Simulation summary

Formula  Space group  Functional  Result  observed
Nd2TeS2  No. 164  r²SCAN+rVV10  ρ 5.55 g cm⁻³; energy relative to the most stable decomposition products 2 meV/atom  -
Al2Se3  No. 9  r²SCAN+rVV10  ρ 3.90 g cm⁻³; energy relative to the most stable decomposition products -48 meV/atom; E_coh per atom 4.11 eV per atom  density = 3.91 g/cm³ (monoclinic); Al2Se3 (phase not stated): cohesive energy = 3.93 eV per atom (heats of formation)
SmOI  No. 129  r²SCAN+rVV10  ρ 6.60 g cm⁻³; energy relative to the most stable decomposition products -204 meV/atom  -
La6Ir3Pd  No. 11  r2SCAN  ρ 8.55 g cm⁻³; energy relative to the most stable decomposition products 2 meV/atom; E_coh per atom 5.65 eV per atom; total density of states (TDOS) at E_F 0.63 per eV per atom  -
SrMg6In6  Immm  r2SCAN  ρ 4.82 g cm⁻³; energy relative to the most stable decomposition products 22 meV/atom; E_coh per atom 2.27 eV per atom; total density of states (TDOS) at E_F 0.30 per eV per atom  -
HfNi6Ge4  No. 187  r2SCAN  ρ 9.56 g cm⁻³; energy relative to the most stable decomposition products 33 meV/atom; E_coh per atom 4.91 eV per atom; total density of states (TDOS) at E_F 0.63 per eV per atom  -
Pa2VS6  No. 14  r²SCAN+rVV10  ρ 6.49 g cm⁻³; energy relative to the most stable decomposition products -29 meV/atom; E_coh per atom 5.85 eV per atom  -
NdMn4Si2  Cmmm  r2SCAN  ρ 5.80 g cm⁻³; energy relative to the most stable decomposition products 28 meV/atom; total density of states (TDOS) at E_F 0.59 per eV per atom  -
ordered MgTe0.75S0.25  No. 25  r²SCAN+rVV10  ρ 3.51 g cm⁻³; energy relative to the most stable decomposition products 44 meV/atom; E_coh per atom 3.37 eV per atom  -
ScHf44B90  No. 65  r2SCAN  ρ 11.04 g cm⁻³; energy relative to the most stable decomposition products -3 meV/atom; E_coh per atom 7.30 eV per atom; total density of states (TDOS) at E_F 0.08 per eV per atom  -
Sr4NiRe2O12  R-3m  r2SCAN  ρ 6.88 g cm⁻³; energy relative to the most stable decomposition products -8 meV/atom; E_coh per atom 5.67 eV per atom  -
LuWO4  No. 13  r²SCAN+U  ρ 9.93 g cm⁻³; energy relative to the most stable decomposition products 9 meV/atom  -